Calculated properties

compound	symmetry	theory	mean atomic volume [Å³/atom]
Mn2VO4	Imma, #74	DFT-r2SCAN	11
Ra3Ho4O9	R32, #155	DFT-r2SCAN	17